DFT results

DFT (LDA) gives a gallium substitutional on cobalt in tetragonal CoFe2Ni (P4/mmm) (12.5% Ga-doped) a mean density of states in a window of roughly ±0.4 eV centred on EF of 1.275 states/eV per atom, a spin polarization near the Fermi level of 2.44 %, a net spin magnetic moment per cell of 46.71 μB and a maximum site-projected spin moment of 2.160 μB. DFT (LDA) predicts that NaCl-type lanthanum antimonide has a mean density of states in a window of roughly ±0.4 eV centred on EF of 0.172 states/eV per atom. revPBE predicts that triclinic RhSb2Se8 (P-1) has a mean density of states in a window of roughly ±0.4 eV centred on EF of 0.342 states/eV per atom. DFT (PBE) predicts that hexagonal CInScTa (P6_3mc) (with +0.8% equibiaxial strain applied parallel to (0001)) has a mean density of states in a window of roughly ±0.4 eV centred on EF of 0.310 states/eV per atom. r²SCAN+rVV10 gives a neutral thorium vacancy (site 2 of 2) in orthorhombic GaTh (Pnma) (32-atom supercell) a mean density of states in a window of roughly ±0.4 eV centred on EF of 0.823 states/eV per atom. DFT (LDA) predicts that orthorhombic HfN6Nb2TiZr2 (Amm2) has a mean density of states in a window of roughly ±0.4 eV centred on EF of 0.416 states/eV per atom. DFT (PBE) gives neutral antisite molybdenum on the hafnium sublattice in cubic HfMo2 (Fd-3m) (24-atom supercell) a mean density of states in a window of roughly ±0.4 eV centred on EF of 0.624 states/eV per atom. SCC-DFTB (tight binding) predicts that a neutral Ag vacancy (site 2 of 2) in 4H-Ag (P63/mmc) (36-atom cell) has a mean density of states in a window of roughly ±0.4 eV centred on EF of 0.347 states/eV per atom. DFT (LDA) gives rhombohedral ordered Sn0.25Ge0.625Si0.125 (R3m) (remark: doubtful) a mean density of states in a window of roughly ±0.4 eV centred on EF of 0.137 states/eV per atom. revPBE predicts that a sheet of TaWS4 has a mean density of states in a window of roughly ±0.4 eV centred on EF of 0.404 states/eV per atom. DFT (PBE) predicts that PbGeCSi (R3m) has a mean density of states in a window of roughly ±0.4 eV centred on EF of 0.090 states/eV per atom. PBE+D3(BJ) predicts that a neutral gallium vacancy (next to 3 Ga, 4 Ge and 3 Si) in triclinic GaGe2Si (P1) (32-atom supercell) has a mean density of states in a window of roughly ±0.4 eV centred on EF of 0.373 states/eV per atom. DFT (r2SCAN) gives C substituting for N (next to 4 Hf and 2 Zr) in HfZrN2 (Pmma) (1 in 16) a mean density of states in a window of roughly ±0.4 eV centred on EF of 0.234 states/eV per atom. DFT (LDA) gives a gallium substitutional on cobalt in rhombohedral Al10CoMo (R-3) (1/4 substitution) a mean density of states in a window of roughly ±0.4 eV centred on EF of 0.467 states/eV per atom. DFT (PBEsol) gives a neutral copper vacancy (14-fold site) in tetragonal CuMg (P4mm) (24-atom supercell) a mean density of states in a window of roughly ±0.4 eV centred on EF of 0.340 states/eV per atom. DFT (PBEsol) predicts that Si substituting for C (next to 4 Nb and 2 Ta) in Ta3Nb3C2N4 (Cm) (16.7% Si) has a mean density of states in a window of roughly ±0.4 eV centred on EF of 0.357 states/eV per atom. DFT (PBEsol) gives cubic cobalt ferrite (Fd-3m) (remark: doubtful) a mean density of states in a window of roughly ±0.4 eV centred on EF of 0.809 states/eV per atom and a spin polarization near the Fermi level of -91.65 %. r²SCAN+D3(BJ) predicts that a neutral Te vacancy (site 3 of 3) in Mo2SeTe3 (P21/m) (24-atom cell) has a mean density of states in a window of roughly ±0.4 eV centred on EF of 0.347 states/eV per atom. DFT (PBE) predicts that trigonal Al3Pt2 (P-3m1) has a mean density of states in a window of roughly ±0.4 eV centred on EF of 0.191 states/eV per atom. DFT (LDA) gives orthorhombic Ge2HfSi2Ti (F222) a mean density of states in a window of roughly ±0.4 eV centred on EF of 0.357 states/eV per atom. DFT (PBEsol) gives a neutral carbon vacancy in trigonal CGe7 (P3m1) (32-atom supercell) a mean density of states in a window of roughly ±0.4 eV centred on EF of 0.202 states/eV per atom. DFT (LDA) gives orthorhombic AlB2Re2 (Cmmm) a mean density of states in a window of roughly ±0.4 eV centred on EF of 0.308 states/eV per atom. WC gives Sc substituting for Nb (site 2 of 2) in ZrNb3C4 (R-3m) (1 in 12) a mean density of states in a window of roughly ±0.4 eV centred on EF of 0.329 states/eV per atom. AM05 gives a neutral Hf vacancy in HfZr2N3 (P-3m1) (24-atom cell) (remark: doubtful) a mean density of states in a window of roughly ±0.4 eV centred on EF of 0.250 states/eV per atom.